Computed values

Calculations on the point defect Ni(Ga) in wurtzite GaN (charge 0, spin 3/2, about C3v symmetry, nucleus: Ga with 4 N at 1.94 to 1.96 Å, 3.17 Å from the atom with the most spin, mean of 3 alike, the higher in isotropic coupling's size of 2 such) with DD-PBE0 on HSE06 geometries (remark: the isotropic part lacks core polarization) yield a Fermi contact term for ⁶⁹Ga of -3.54 MHz and a ⁶⁹Ga anisotropic hyperfine parameter b (A∥ = a + 2b) of 1.09 MHz.
Calculations on the V(Zn)–Al(Zn) pair in InGaZnO₄ (P2/m) (Ga and Zn ordered in rows, charge 0, spin 1/2, about C1 symmetry, nucleus: Ga with 5 O at 1.87 to 2.17 Å, 1.9 Å from the atom with the most spin) with PBEsol on HSE06 geometries (remark: this charge is never the stable one; the isotropic part lacks core polarization) yield a Fermi contact term for ⁶⁹Ga of -84.6 MHz and a ⁶⁹Ga anisotropic hyperfine parameter b (A∥ = a + 2b) of -1.31 MHz.
With PBEsol on HSE06 geometries, we obtain for the point defect V(Ga) in beta-Ga₂O₃ (C2/m) (charge -2, spin 1/2, on the Ga site with 4 O at a mean 1.84 Å, about Cs symmetry, nucleus: Ga with 6 O at 1.87 to 2.21 Å, part of the defect, 6.55 Å from the atom with the most spin) (remark: the state is in doubt; the isotropic part lacks core polarization) a Fermi contact term for ⁶⁹Ga of -4.95 MHz and a ⁶⁹Ga anisotropic hyperfine parameter b (A∥ = a + 2b) of 0.13 MHz.
Calculations on the V(P)–V(Ga) pair in cubic GaP (charge -1, spin 1/2, about Cs symmetry, nucleus: Ga with 4 P at 2.36 to 2.38 Å, 3.75 Å from the atom with the most spin, mean of 2 alike) with HSE06 (remark: this charge is never the stable one; the isotropic part lacks core polarization) yield a Fermi contact term for ⁶⁹Ga of 44.6 MHz and a ⁶⁹Ga anisotropic hyperfine parameter b (A∥ = a + 2b) of 2.77 MHz.
Calculations on the Sn(Si)–Ga(Si) pair in diamond cubic Si (Fd3̄m) (charge 0, spin 1/2, about C3v symmetry, nucleus: Ga with 3 Si at 2.36 to 2.37 Å and 1 Sn at 2.66 Å, part of the defect, 2.66 Å from the atom with the most spin) with HSE06 (remark: probably depends on the cell's size; the isotropic part lacks core polarization) yield a Fermi contact term for ⁶⁹Ga of -11.5 MHz and a ⁶⁹Ga anisotropic hyperfine parameter b (A∥ = a + 2b) of 41.3 MHz.
Calculations on the point defect P(Ga) in zinc-blende GaAs (charge +1, spin 1/2, about C3v symmetry, nucleus: Ga with 4 As at 2.44 to 2.49 Å, 2.49 Å from the atom with the most spin, mean of 3 alike) with r2SCAN on HSE06 geometries (remark: rough, as it's sensitive to the k-mesh; the isotropic part lacks core polarization; in a test radical the isotropic part was over 25% off the all-electron value) yield a Fermi contact term for ⁶⁹Ga of -17.3 MHz and a ⁶⁹Ga anisotropic hyperfine parameter b (A∥ = a + 2b) of 0.38 MHz.